First-principles data

Cu3Zr4N4S4 (space group R-3m) by r2SCAN => shear modulus 53 GPa, Young's modulus 140 GPa
La4IrCd6Sn6 (space group Im-3m) by PBEsol => bulk modulus 72 GPa
SrTh2GeBiSb (space group P3m1) by r2SCAN+rVV10 => shear modulus 35 GPa, Young's modulus 89 GPa
VOs (space group Pm-3m) by r2SCAN => largest atomic moment 0.82 μB, magnetisation 0.31 T, size of the spin polarisation at Fermi level 65 %, lead of parallel spins over the best other order 41 meV per magnetic atom
Ca2CrTc2O12 (space group Pbcn) by r2SCAN => volume 20.2 Å³ per atom
PdO2 (space group Pnnm) by r2SCAN+rVV10 => formation energy -0.48 eV per atom
(010)-oriented BiSbO3 surface (space group P21/c) by r2SCAN => surface energy 0.14 J/m²
PbSn2WSe5 (space group Pc) by HSE06+D3 => magnetic moment 0.00 μB per atom
Ba2HfO4 (space group I4/mmm) by PBEsol => magnetic moment 0.00 μB per atom
La3Cu3Sn2Se2 (space group I213) by r2SCAN => volume 23.1 Å³ per atom
Ba3LaH9 (space group P3m1) by r2SCAN => density 4.04 g/cm³, energy above competing phases 35 meV/atom, cohesive energy 3.01 eV/atom
Ta2Si2N5 (space group P63/mmc) by r2SCAN (remark: the magnetic order is undecided) => magnetic moment 0.07 μB per atom